Simulation summary

Compound & Space group & System & Functional & Result \\
\hline
HfTiN (001) surface & C2/m, #12 & film thickness 9.7 Å & DFT-r2SCAN & work function 3.89 eV \\
BaMgH4 & Cmcm, #63 & - & DFT-PBEsol & cell volume per atom 12.9 Å³/atom \\